Calculated properties

According to DFT-r2SCAN, hexagonal BaPd2Zn3 (P6/mmm, No. 191) has a net magnetic moment μ of 0.00 Bohr magnetons per atom.

According to DFT-r2SCAN, tetragonal SbSi2Ti5 (I4/mcm, No. 140) has a shear elastic modulus of 88 GPa and a modulus of elasticity in tension of 218 GPa.